{"compound": "Zn_Hf near the a-HfO2/a-InGaZn4O7 interface", "system": "2.5 Å into the amorphous HfO2 from interface 1, at a site bonded to 7 O", "method": "HSE06 hybrid DFT", "remark": "one site in one model", "total spin moment in charge state +1 [μB]": 1, "minimum bond length at the Zn atom (Zn–O bond), charge state +1 [Å]": 1.950, "intrinsic atomic orbital (IAO) partial charge of Zn in charge state +1 [e]": 1.53, "maximum on-site spin moment from Hirshfeld partitioning, on O, charge state +1 [μB]": 0.72}
{"compound": "a regular Ge-Ge bond with added F near the interface of nitrided GeO2 on Ge(001)", "system": "1.1 Å into the Ge from interface 2", "method": "HSE06 hybrid DFT", "remark": "one site in one model; the passivant doesn't stay bonded at the defect", "total spin moment in charge state -1 [μB]": 0.00, "minimum bond length at the F atom (F–Ge bond), charge state -1 [Å]": 1.889, "intrinsic atomic orbital (IAO) partial charge of F in charge state -1 [e]": -0.59}
{"compound": "interstitial O near the interface of SiO2 on Si0.5Ge0.5(001) strained to Si", "system": "0.8 Å into the Si0.5Ge0.5 from interface 2, bonded to 2 Si at charge 0, bonded to 2 Si at charge -2", "method": "HSE06 hybrid DFT", "remark": "one site in one model", "total spin moment in charge state 0 [μB]": 0.00, "minimum bond length at the O atom (O–Si bond), charge state 0 [Å]": 1.613, "intrinsic atomic orbital (IAO) partial charge of O in charge state 0 [e]": -0.91}
{"compound": "near-interfacial O vacancy in the Al2O3/In0.5Ga0.5As(001) heterostructure (As-terminated substrate)", "system": "4.6 Å into the amorphous Al2O3 from interface 2, the lower As-terminated (001) face of In0.5Ga0.5As against Al2O3, at a site bonded to 3 Al", "method": "HSE06 hybrid DFT", "remark": "one site in one model", "total spin moment in charge state 0 [μB]": 0.00, "shortest distance between Al atoms on opposite sides of the vacancy, charge state 0 [Å]": 2.83}
{"compound": "V_O with 2 N substituting for 2 adjacent O, near the amorphous HfO2/amorphous In2O3 interface", "system": "6.5 Å into the amorphous In2O3 from interface 1", "method": "HSE06 hybrid DFT", "remark": "one site in one model; involves a charge at which two N have bonded as N2 or its anion; the defect moves or rebonds away from this site", "total spin moment in charge state +6 [μB]": 0.00}
{"compound": "C on Si's site with added H near the interface of nitrided SiO2 on the polar faces of 4H-SiC", "system": "3.2 Å into the 4H-SiC from interface 1, the Si face, (0001), of 4H-SiC against nitrided SiO2", "method": "HSE06 hybrid DFT", "remark": "one site in one model; the passivant doesn't stay bonded at the defect", "total spin moment in charge state 0 [μB]": 1, "maximum on-site spin moment from Hirshfeld partitioning, on C, charge state 0 [μB]": 0.48}
{"compound": "interstitial Ir in Si-rich a-SiN:H (13 at.% H)", "system": "charge 0, mean over cells", "method": "r2SCAN meta-GGA", "remark": "the glass is a bond-switching model", "total magnetization at the diffusion saddle point [μB]": 1, "distance from Ir to its nearest atom at the transition state of migration [Å]": 1.62, "elastic strain energy of the glass network at the migration transition state [eV]": 5.16}
{"compound": "substitutional Hf on the Si site near the interface of orthorhombic Hf0.5Zr0.5O2(100) on amorphous SiO2", "system": "2.1 Å into the amorphous SiO2 from interface 2, at a site bonded to 4 O", "method": "HSE06 hybrid DFT", "remark": "one site in one model; its depth differs with its charge", "total spin moment in charge state +3 [μB]": 1, "minimum bond length at the Hf atom (Hf–O bond), charge state +3 [Å]": 1.914, "intrinsic atomic orbital (IAO) partial charge of Hf in charge state +3 [e]": 1.68, "maximum on-site spin moment from Hirshfeld partitioning, on O, charge state +3 [μB]": 0.51}
{"compound": "germanium vacancy near the interface of HfO2/SiO2 on Si0.75Ge0.25(001) coherently strained to Si", "system": "7.3 Å into the Si0.75Ge0.25 from interface 4, the lower (001) face of Si0.75Ge0.25 against SiO2, at a site bonded to 1 Ge + 3 Si", "method": "HSE06 hybrid DFT", "remark": "one site in one model; the defect moves or rebonds away from this site", "total spin moment in charge state 0 [μB]": 0.00, "shortest distance between Si atoms on opposite sides of the vacancy, charge state 0 [Å]": 2.41}
{"compound": "an As dangling bond (backed by three Ga) with added F near the interface of HfO2 on GaAs(110)", "system": "0.9 Å into the GaAs from interface 1, the upper (110) face of GaAs against HfO2", "method": "HSE06 hybrid DFT", "remark": "one site in one model; the passivant also bonds to other atoms", "total spin moment in charge state 0 [μB]": 0.00, "minimum bond length at the F atom (F–As bond), charge state 0 [Å]": 1.875, "intrinsic atomic orbital (IAO) partial charge of F in charge state 0 [e]": -0.47}
{"compound": "O vacancy near the a-Al2O3/ZnO(11-20) interface", "system": "5.5 Å into the ZnO from interface 1, at a site bonded to 4 Zn", "method": "HSE06 hybrid DFT", "remark": "one site in one model", "total spin moment in charge state 0 [μB]": 0.00, "shortest distance between Zn atoms on opposite sides of the vacancy, charge state 0 [Å]": 2.84}
{"compound": "interstitial O near the interface of amorphous Al2O3 on amorphous SiO2", "system": "5.5 Å into the amorphous Al2O3 from interface 2, bonded to 1 O at charge +2, bonded to 2 Al at charge -2", "method": "HSE06 hybrid DFT", "remark": "one site in one model", "total spin moment in charge state +2 [μB]": 2, "distance from the O atom to its nearest bonded neighbour, O, charge state +2 [Å]": 1.193, "intrinsic atomic orbital (IAO) partial charge of O in charge state +2 [e]": 0.11, "maximum on-site spin moment from Hirshfeld partitioning, on O, charge state +2 [μB]": 0.91}
{"compound": "C replacing O, plus added H, near the interface of an amorphous HfO2 layer on amorphous In3GaZn2O8", "system": "0.5 Å into the amorphous In3GaZn2O8 from interface 1", "method": "HSE06 hybrid DFT", "remark": "one site in one model; the passivant doesn't stay bonded at the defect", "total spin moment in charge state +5 [μB]": 0.00}
{"compound": "substitutional B on the Si site with added H near the SiO2/Si(001) interface", "system": "0.6 Å into the Si from interface 1", "method": "HSE06 hybrid DFT", "remark": "one site in one model", "total spin moment in charge state 0 [μB]": 0.00}
{"compound": "near-interface V_As in a pseudomorphic In0.5Ga0.5As/InP(001) heterostructure", "system": "0.8 Å into the In0.5Ga0.5As from interface 1, at a site bonded to 1 Ga + 3 In", "method": "HSE06 hybrid DFT", "remark": "one site in one model", "total spin moment in charge state 0 [μB]": 1, "shortest distance between In atoms on opposite sides of the vacancy, charge state 0 [Å]": 3.13, "maximum on-site spin moment from Hirshfeld partitioning, on In, charge state 0 [μB]": 0.30}
{"compound": "an N vacancy with added 2 H near the interface of Si3N4 on Si(001)", "system": "3.7 Å into the amorphous Si3N4 from interface 1", "method": "HSE06 hybrid DFT", "remark": "one site in one model", "total spin moment in charge state 0 [μB]": 1, "maximum on-site spin moment from Hirshfeld partitioning, on Si, charge state 0 [μB]": 0.29}